First-principles data

Q: What does r2SCAN+rVV10 give for a free-standing (001) film of 10 cation layers cut from α-PbO2-type (Pbcn) SnO2 (indexed on a 4.7 × 5.7 × 5.2 Å cell, bare) (remark: not checked against measurements)?
A: The surface stress along the 4.72 Å cell edge (tensile positive) is 3.03 N/m, the surface stress in the in-plane direction orthogonal to the 4.72 Å edge of the surface cell (positive values tensile) is 2.70 N/m and the magnitude of the surface shear stress along the 4.72 Å cell edge is 0.00 N/m.